hafnium silicide (Hf2Si) [I4/mcm] by PET-OMAD-S (machine-learned potential) -> volume 18 Å³ per atom
NiSb2 [Pnnm] by DFT-PBE -> formation energy -0.2 eV per atom [experiment: formation enthalpy = -74.1 kJ/mol (ε)]
body-centered tetragonal ZnO, (110) slab, 13.7 Å thick layer by MACE-MPA-0 (machine-learned potential) -> surface energy 0.9 J/m²
beryllium silver gallium sulfide (BeAgGaS3) [P-1] by DFT-PBEsol -> calculated smallest direct gap 2.108 eV